Calculations on tetragonal MoCrNi2 (P4/mmm) (+2.4% biaxial strain in the (001) plane) with PBE (remark: doubtful) yield a unit-cell edge length a of 2.612 angstrom, a lattice parameter c of 7.316 angstrom, a crystallographic density D_x of 8.827 g cm⁻³, a mean nearest-neighbour (NN) spacing of 2.534 angstrom, a d_min(Mo–first shell) of 2.612 angstrom and a longest Mo–neighbour distance in the first coordination sphere of 2.694 angstrom. With PBEsol, we obtain for Sc2AlSb3 (P-6m2) a unit-cell edge length a of 4.132 angstrom, a lattice parameter c of 9.881 angstrom, a crystallographic density D_x of 5.480 g cm⁻³ and a mean nearest-neighbour (NN) spacing of 2.884 angstrom. Calculations on orthorhombic ordered Sn0.25Ge0.25Si0.5O2 (Pmmm) with PBEsol yield a unit-cell edge length a of 2.869 angstrom, a unit-cell parameter b of 6.231 angstrom, a lattice parameter c of 6.300 angstrom, a crystallographic density D_x of 5.536 g cm⁻³ and a mean nearest-neighbour (NN) spacing of 1.834 angstrom. Calculations on monoclinic Pt2PdNiSi4 (Pm) with PBE yield a unit-cell edge length a of 5.505 angstrom, a unit-cell parameter b of 3.547 angstrom, a lattice parameter c of 5.956 angstrom, a crystallographic density D_x of 9.534 g cm⁻³, a mean nearest-neighbour (NN) spacing of 2.394 angstrom and a cell angle beta (conventional cell) of 90.25 °. With PBEsol, we obtain for orthorhombic CaZrSi2 (Amm2) a unit-cell edge length a of 3.723 angstrom, a unit-cell parameter b of 4.051 angstrom, a lattice parameter c of 10.33 angstrom, a crystallographic density D_x of 3.997 g cm⁻³, a mean nearest-neighbour (NN) spacing of 2.622 angstrom and a d_min(Zr–first shell) of 2.805 angstrom. Calculations on monoclinic ordered Ta0.2Nb0.8N (Cm) (-1.5% biaxial strain in the (001) plane) with r2SCAN yield a unit-cell edge length a of 12.41 angstrom, a unit-cell parameter b of 2.907 angstrom, a lattice parameter c of 5.920 angstrom, a crystallographic density D_x of 9.726 g cm⁻³, a mean nearest-neighbour (NN) spacing of 2.197 angstrom and a d_min(Nb–first shell) of 2.197 angstrom. With rev-vdW-DF2, we obtain for orthorhombic W3O5Se4 (Amm2) (at 2 GPa) a unit-cell edge length a of 3.703 angstrom, a unit-cell parameter b of 7.538 angstrom, a lattice parameter c of 18.17 angstrom, a crystallographic density D_x of 6.203 g cm⁻³, a mean nearest-neighbour (NN) spacing of 2.025 angstrom and a d_min(W–first shell) of 1.744 angstrom. With PBEsol, we obtain for monoclinic ordered TaW1.5Mo0.5C3 (Cm) a unit-cell edge length a of 5.883 angstrom, a unit-cell parameter b of 5.677 angstrom, a lattice parameter c of 7.768 angstrom, a crystallographic density D_x of 14.10 g cm⁻³, a mean nearest-neighbour (NN) spacing of 2.196 angstrom and a cell angle beta (conventional cell) of 100.9 °. With r2SCAN, we obtain for monoclinic MgCdZnO3 (Cm) (+1% biaxial strain in the (001) plane) a unit-cell edge length a of 12.47 angstrom, a unit-cell parameter b of 3.374 angstrom, a lattice parameter c of 7.909 angstrom, a crystallographic density D_x of 5.175 g cm⁻³, a mean nearest-neighbour (NN) spacing of 2.006 angstrom and a d_min(Mg–first shell) of 1.950 angstrom. With r2SCAN, we obtain for tetragonal ordered Sr0.5Ca0.5TiO3 (I-42m) (-3.6% biaxial strain in the (001) plane) a unit-cell edge length a of 5.236 angstrom, a lattice parameter c of 8.046 angstrom, a crystallographic density D_x of 4.809 g cm⁻³, a mean nearest-neighbour (NN) spacing of 2.037 angstrom, a d_min(O–first shell) of 1.902 angstrom and a longest O–neighbour distance in the first coordination sphere of 2.011 angstrom. With PBE+D3(BJ), we obtain for ZrTe2 (Cmce) a unit-cell edge length a of 3.892 angstrom, a unit-cell parameter b of 6.694 angstrom, a lattice parameter c of 13.58 angstrom, a crystallographic density D_x of 6.501 g cm⁻³, a mean nearest-neighbour (NN) spacing of 2.888 angstrom and a closest interatomic contact involving zirconium of 2.888 angstrom. As measured, ZrTe2 (P-3m1) has a density of 6.38 g/cm³. Calculations on monoclinic GeSSe (C2) (I212121 order) with PBEsol yield a unit-cell edge length a of 8.034 angstrom, a unit-cell parameter b of 9.327 angstrom, a lattice parameter c of 5.583 angstrom, a crystallographic density D_x of 4.053 g cm⁻³ and a mean nearest-neighbour (NN) spacing of 2.287 angstrom. In experiments on GeSSe (α), the density is 4 g/cm³.